DFT results

ZnEt2 adsorbed on Ge(100)-(2×1), with one Cl on each dimer atom, 0.78 intact molecules per nm²
functional: r²SCAN+rVV10
remark: at best metastable, as a reacted form is lower in r2SCAN+rVV10
deformation energy of the surface: 0.00 eV
adsorbate strain energy (distortion/interaction analysis): 0.00 eV
interaction energy between the distorted adsorbate and distorted surface: -0.44 eV
nonlocal vdW term of the adsorption energy: -0.28 eV

Cu interstitial in a-LaAlO3, defect charge +1, ensemble average over cells
functional: DFT (r2SCAN)
remark: a learned potential made the glass
Q_Bader(Cu) at the saddle point of the migration path: 0.61 e
M_tot (migration transition state): 0 μ_B
first-neighbor distance of Cu at the saddle point for migration: 1.82 Å
glass strain energy at the top of the migration barrier: 1.90 eV

gaseous Hacac, name: acetylacetone (enol)
functional: r²SCAN-D4//ωB97X-D3(BJ)
remark: this method's mean absolute error is over its lab check's limit
IE_v: 8.94 eV

TiCl3 on Al-terminated Al3Ti(110)
functional: rev-vdW-DF2
remark: this method missed its lab check on binding energies
adsorption Gibbs free energy ΔG_ads(T, p) at T = 200 °C and p = 10 Pa, harmonic approximation: -1.26 eV
adsorption Gibbs free energy ΔG_ads(T, p) at T = 300 °C and p = 10 Pa, harmonic approximation: -0.99 eV
adsorption Gibbs free energy ΔG_ads(T, p) at T = 400 °C and p = 10 Pa, harmonic approximation: -0.72 eV

the gas-phase protolysis AlCl3 + HI → AlCl2I + HCl
functional: ωB97M-V//ωB97X-D3(BJ)
enthalpy change from reactants to products at 298 K: 13.5 kJ/mol
Gibbs free energy change for the reaction at 100 °C and 1 bar: 10.6 kJ/mol
Gibbs free energy change for the reaction at 200 °C and 1 bar: 10.0 kJ/mol
Gibbs free energy change for the reaction at 300 °C and 1 bar: 9.3 kJ/mol
Gibbs free energy change for the reaction at 400 °C and 1 bar: 8.7 kJ/mol

bare (110) face of tungsten, reaction RuCp2 → Ru(C5H5)* + C5H5* (RuCp2 = bis(cyclopentadienyl)ruthenium), 1.13 nm² supercell, gas pressure 10 Pa
functional: transition-state theory on r²SCAN+rVV10
remark: this method missed its lab check on sticking probabilities; a higher saddle may lie on the way; crowded by its periodic images; the adsorbed molecule has a nearly broken bond
log₁₀ of the net reaction rate per surface site (s⁻¹) at 150 °C, side reactions ignored: 4.2
log₁₀ of the net reaction rate per surface site (s⁻¹) at 250 °C, side reactions ignored: 4.2
log₁₀ of the net reaction rate per surface site (s⁻¹) at 350 °C, side reactions ignored: 4.1
log₁₀ of the net reaction rate per surface site (s⁻¹) at 450 °C, side reactions ignored: 4.1

pair of neutral Mo and Tc atoms in vacuum, most stable electronic state found, E = 0 for the dissociated atoms
functional: scalar-relativistic MP2
remark: not checked against measurements; less sure, as one determinant describes the pair poorly; far from CCSD(T), as second order isn't enough
interatomic potential at 1.6 Å: -4.285 eV
interatomic potential at 1.8 Å: -10.69 eV

rocksalt MgO with 2 Mg replaced by Be in a supercell of 16 formula units, +2% equibiaxial strain in the (001) film plane, single quasirandom cell in space group P1, a ≤ b in the pseudocubic frame
functional: DFT (LDA)
remark: the same calculation in r2SCAN+rVV10 missed its lab check; r2SCAN+rVV10 missed a lab check of how strain shifts anatase's soft mode
polar soft-mode frequency ωSM along a: 400 cm^-1
polar soft-mode frequency ωSM along b: 377 cm^-1
soft TO mode frequency for E ∥ c: 486 cm^-1
fraction of the a-axis ionic permittivity due to the soft mode: 0.10
b-axis soft-mode contribution normalized to the b-axis ionic dielectric constant: 0.25
c-axis soft-mode contribution normalized to the c-axis ionic dielectric constant: 0.22